intermetallic Pt₄CuAl₃ (space group Pmmm, no. 47)
functional: mTASK
average DOS within approximately ±0.4 eV of the Fermi level: 0.240 states/eV per atom

intermetallic W₂Pt₂AlCu (space group P4mm, no. 99), m/n superlattice, m = 1, n = 1
functional: r2SCAN
formation energy per atom: -0.27 eV per atom

MgIrRuCoC (space group Pmm2, no. 25), m/n superlattice, m = 2, n = 2
functional: HSE03
average DOS within approximately ±0.4 eV of the Fermi level: 0.364 states/eV per atom

intermetallic Hf₄GaSn (space group P4/mcc, no. 124), m/n superlattice, m = 1, n = 1
functional: PBEsol
cell volume per atom: 20.5 A^3/atom

NaTmS2 (space group R-3m)
functional: PBEsol+SOC
magnetic moment: 0.44 μB per atom

Rh2Cu3Ni3 (space group Pmmm), 1 + 1 superlattice
functional: PET-OMat-S (machine-learned potential)
formation energy per atom: 0.07 eV per atom

B₂SbP (space group Pmc2₁, no. 26)
functional: r2SCAN
cell volume per atom: 14.6 A^3/atom

tin antimonide (space group Pmma, no. 51), m/n superlattice, m = 1, n = 1
functional: LDA
average DOS within approximately ±0.4 eV of the Fermi level: 0.453 states/eV per atom